| compound | symmetry | functional | remark | effective mass of electrons [m0] |
|---|---|---|---|---|
| Ir2ClBr5 | Amm2 | GGA-PBE | doubtful | 1.33 |